Crystal, Space group, Case, observed, Theory, Remark, Result
Hf2C, "P-3m1, #164", -, -, DFT (LDA), -, E_form -0.67 eV per atom
zinc blende InP, "F-43m, #216", Pt-for-In substitution, -, "the study of a defect (r2SCAN+rVV10, against HSE06's band edges)", -, "defect formation energy for a midgap Fermi level, minimized over the allowed atomic chemical potentials 2.92 eV"
Hf2AgN, P63/mmc, -, -, DFT (r2SCAN), -, E_form -0.93 eV per atom
LiTlMgSe3, Cm, -, -, r2SCAN+rVV10, -, theoretical VBM–CBM gap 1.45 eV
Rb2CrF8, "Pnma, #62", (112) surface plane, -, "HSE06, as a correction to r2SCAN+rVV10", a learned potential puts a cut that couldn't be used 0.05 J/m² lower, ionisation energy calculated with HSE06 9.40 eV; depth of the HSE06 conduction band edge below the vacuum level at the most stable surface 7.23 eV
MgIn2GeN4, I-42m, -, -, r2SCAN+rVV10, -, calculated density 5.88 g/cm^3; formation energy ΔEcp relative to the most competing phases 39 meV per atom; atomization energy per atom 4.23 eV per atom
Li7NbO6, R3, (0001) surface, -, r2SCAN+rVV10, -, CBM depth below vacuum (semi-local functional) 0.29 eV; ionization energy (IE) calculated with a semilocal XC functional 4.56 eV
RbDyCdSe3, "Cmcm, #63", -, -, r2SCAN+rVV10, -, B0 28 GPa
CuMgInTe3, "C2221, #20", (111) surface plane, -, r2SCAN+rVV10, may be polar, specific surface energy 0.56 J/m²
Pb7GaTi8O24, "P4mm, #99", -, -, DFT (r2SCAN), -, B0 72 GPa
CuIn2AsS2, "I-4m2, #119", Mg at an interstitial site, -, a hydrogen-like model (on r2SCAN's band mass), a hydrogen-like estimate, EC − ED 0.01 eV; depth of the defect's deepest level from the nearer band edge 0.03 eV
CaAu2Al3, "C2/m, #12", (11-3) surface plane, -, the study of adsorption in HSE06+D4 (starting from r2SCAN's structures), -, OH adsorption energy (HSE06+D4) -1.74 eV; adsorption energy of chlorine from HSE06 with the D4 dispersion correction -1.90 eV; HSE06-D4 adsorption energy of Cl relative to that of OH -0.16 eV
BiRuO4, "P21/c, #14", -, -, DFT (r2SCAN), -, particle elongation (Gibbs–Wulff construction) 1.16; equilibrium morphology flatness 1.21; largest {hkl} Wulff area fraction 33 %; average surface energy of the equilibrium crystal shape 0.69 J/m²; ΔEf (5 nm particle) -1.118 eV per atom; sphericity Ψ of the equilibrium particle shape 0.879
BaSn3O4, "P-62c, #190", -, -, DFT (r2SCAN), -, E_form -1.86 eV per atom
Sb8Te3S9, "P-1, #2", -, -, HSE06+D3, -, theoretical VBM–CBM gap 1.34 eV
Gd2O2(SeO4), I-42m, -, -, DFT (r2SCAN), -, volume per atom 14.0 Å^3/atom
CaGeSe2, Pm, -, -, "the study of doping limits (r2SCAN+rVV10, against HSE06's band edges)", -, "n-type doping limit below the CBM 0.76 eV; p-type dopability limit above the valence band edge -0.39 eV; higher of the two doping limits, each measured into the gap from its band edge 0.76 eV"
Sc8CN3, R-3m, interstitial Se, -, DFT (r2SCAN), -, binding energy for single-Se insertion 2.87 eV; ΔV on adding one Se atom 20.8 Å3; change in total magnetization of the cell upon insertion of one Se atom 0.00 μ_B
CsI, "Fm-3m, #225", -, CsI (Pm-3m): bulk modulus 12.2 GPa, r2SCAN+rVV10, -, B0 11 GPa
Cu2CdSnTe3S, Cm, (001) surface, -, DFT (r2SCAN), -, specific surface energy 0.28 J/m²
Lu15BiV16O64, "I-4m2, #119", -, -, hybrid DFT (HSE06), -, theoretical Eg (with SOC) 4.05 eV
PrMgGe, "P4/nmm, #129", (110) surface plane, -, DFT (r2SCAN), -, specific surface energy 0.99 J/m²
CuAu-I GaAlAs2, -, -, -, hybrid DFT (HSE06), -, net spin moment 0.00 μ_B/atom
Ba3Bi4O12, Im-3m, -, -, DFT (r2SCAN), -, volume per atom 16.5 Å^3/atom
Ba18Sr35PbO54, "P1, #1", -, -, hybrid DFT (HSE06), -, theoretical VBM–CBM gap 3.33 eV
ZnHf3N2, "P63/mmc, #194", -, -, DFT (r2SCAN), -, volume per atom 14.1 Å^3/atom
SrGa2Sb2O7, "R32, #155", -, -, r2SCAN+rVV10, -, E_form -2.05 eV per atom
Bi2TeBr, "R-3m, #166", -, -, r2SCAN+rVV10, -, E_form -0.39 eV per atom
ThSiO4, "P21/c, #14", -, -, hybrid DFT (HSE06), -, theoretical VBM–CBM gap 6.92 eV
BaLa2ZnO5, "I4/mcm, #140", "gap: HSE06, wavelength: 589, thickness: 500", -, "r2SCAN with independent particles and HSE06's gap, where absorption reaches 1 per μm", "by direct transitions alone, 0.71 eV above the indirect gap", E(α = 1 μm⁻¹) 5.38 eV
beta-MgPd3, "Pm-3m, #221", (110) surface plane, -, DFT (r2SCAN), -, specific surface energy 1.57 J/m²
MnB2O4, "P21/c, #14", (100) surface plane, -, r2SCAN+U, -, specific surface energy 0.91 J/m²